First-principles data

[rev-vdW-DF2] SiH₃OH on Mo(111): adsorption-induced change in zero-point energy = -0.07 eV, Bader net charge Q_ads = -0.73 e, work-function difference between the surface with and without the adsorbate, one adsorbate per 1.2 nm² = -0.17 eV, harmonic ν_max of the adsorbate = 3654 cm⁻¹